Crystal & Space group & Case & Method & Site-averaged ⁷¹Ga NMR shift [ppm] & Largest span (σ$_{33}$ − σ$_{11}$) of the ⁷¹Ga chemical shielding tensor [ppm] \\
\hline
Mg$_{3}$InGaO$_{6}$ & R3m, No. 160 & element: Ga & GIPAW in r2SCAN-L, on the structure from r2SCAN & 158 & 55 \\